SnCSi8 [Cm] by r²SCAN -> energy of mixing from SnSi4 and CSi4 in the Imm2 structure 72.49 meV/atom